Simulation summary

| Compound | Space group | Case | Method | Remark | Result |
|---|---|---|---|---|---|
| orthorhombic Mo2W | Fmmm | +2% strain along [001], no Poisson relaxation | DFT (PBEsol) | doubtful | E(ε) − E(0) 8.151 meV/atom |
| orthorhombic HgCu4Zr4Ge | Cmmm | +1% (010) biaxial strain, out-of-plane dimension fixed | DFT (PBEsol) | - | ⟨dNN⟩ 2.620 Å; d_min(Zr–first shell) 2.770 Å; longest center-to-vertex distance in the Zr coordination polyhedron 3.262 Å |